First-principles data

According to harmonic transition-state theory on rev-vdW-DF2, the elementary step CH3CH2CH2C* → CH3CH2CHC* + H* at the Al/Ru-terminated (110) surface of RuAl (remark: this method missed its lab check on barriers) has a log10 k_fwd (s⁻¹) at 200 °C of 9.0, a log10 k_fwd (s⁻¹) at 300 °C of 9.7, a log10 k_fwd (s⁻¹) at 400 °C of 10.3 and a base-10 logarithm of the per-site reverse rate constant in s⁻¹ at 300 °C and unit coverages of 8.5. According to harmonic transition-state theory on RPBE//rev-vdW-DF2, H transfer from adsorbed SiHCl3 to the surface, leaving adsorbed SiCl3, on Si-terminated C54-TiSi2(111) already bearing 3.7 N(CH3)2 per square nanometer (1.36 nm² cell) (remark: the barrier may be too high, as the path starts above the reactants' lowest state; the layer rearranges into a higher form than its reference, and a lower one may exist; DFT didn't follow the whole path; may be too fast, as any rise to the separated fragments isn't counted; the reactant is unbound in this method, so this means little) has a log10 k_fwd (s⁻¹) at 200 °C of -8.3, a log10 k_fwd (s⁻¹) at 300 °C of -4.8 and a log10 k_fwd (s⁻¹) at 400 °C of -2.4. According to harmonic transition-state theory on rev-vdW-DF2, the reaction SiH3CH3* → CH3* + SiH3* on Si-terminated IrSi(011) (axes b < a < c) precovered with 5.1 F per nm² (1.57 nm² cell) (remark: this method missed its lab check on clean surfaces' barriers; it may split as it lands; the barrier may be too high, as the path starts above the reactants' lowest state; the surface itself rearranges; the layer rearranges into a higher form than its reference, and a lower one may exist) has a log10 k_fwd (s⁻¹) at 200 °C of -19.5, a log10 k_fwd (s⁻¹) at 300 °C of -13.9 and a log10 k_fwd (s⁻¹) at 400 °C of -10.0. At the harmonic transition-state theory on r²SCAN+rVV10//rev-vdW-DF2 level, H2O* → OH* + H* on Mo(110), 1.1 C6H5CH3 per nm² precoverage (1.75 nm² cell) (remark: the same calculation in rev-vdW-DF2 missed its lab check on clean surfaces' barriers) shows a log10 k_fwd (s⁻¹) at 200 °C of 9.9, a log10 k_fwd (s⁻¹) at 300 °C of 10.3, a log10 k_fwd (s⁻¹) at 400 °C of 10.6 and a base-10 logarithm of the per-site reverse rate constant in s⁻¹ at 300 °C and unit coverages of -3.3. At the harmonic transition-state theory on rev-vdW-DF2 level, Pt(CH2CHCH2)2* + O* -> Pt(CH2CHCH2)(CH2CCH2)* + OH* on Pt (111) (remark: this method missed its lab check on barriers) shows a log10 of the forward reaction rate per site in s⁻¹ at unit coverages and 200 °C of 1.5, a log10 of the forward reaction rate per site in s⁻¹ at unit coverages and 300 °C of 3.6, a log10 of the forward reaction rate per site in s⁻¹ at unit coverages and 400 °C of 5.2 and a base-10 logarithm of the per-site reverse rate constant in s⁻¹ at 300 °C and unit coverages of 3.2. According to harmonic transition-state theory on r²SCAN+rVV10//rev-vdW-DF2, the reaction Cu(cyclo[CCHCHCHCH])(P(CH3)3)* → Cu(P(CH3)3)* + cyclo[CCHCHCHCH]* on Al-terminated θ-CuAl2(001) (remark: the same calculation in rev-vdW-DF2 missed its lab check on barriers; no saddle, as the path falls straight to the products) has a log10 k_fwd (s⁻¹) at 200 °C of 13.0, a log10 k_fwd (s⁻¹) at 300 °C of 12.9, a log10 k_fwd (s⁻¹) at 400 °C of 12.8 and a base-10 logarithm of the per-site reverse rate constant in s⁻¹ at 300 °C and unit coverages of 5.4. According to harmonic transition-state theory on rev-vdW-DF2, the reaction SiH3CH3* → SiH2CH3* + H* on Ni/Si-terminated NiSi(111) precovered with 2.6 Si per nm² (1.16 nm² cell) (remark: this method missed its lab check on clean surfaces' barriers) has a log10 k_fwd (s⁻¹) at 200 °C of 8.3, a log10 k_fwd (s⁻¹) at 300 °C of 8.8, a log10 k_fwd (s⁻¹) at 400 °C of 9.1, a base-10 logarithm of the per-site reverse rate constant in s⁻¹ at 300 °C and unit coverages of 3.4 and a reactive sticking coefficient at 300 °C (log10) of -3.3. According to harmonic transition-state theory on RPBE//rev-vdW-DF2, the reaction NH3* + Br* → NH2* + HBr* on Al-terminated D023-ZrAl3(110) has a log10 of the forward reaction rate per site in s⁻¹ at unit coverages and 200 °C of -3.5, a log10 of the forward reaction rate per site in s⁻¹ at unit coverages and 300 °C of -0.9, a log10 of the forward reaction rate per site in s⁻¹ at unit coverages and 400 °C of 1.0 and a base-10 logarithm of the per-site reverse rate constant in s⁻¹ at 300 °C and unit coverages of 7.9.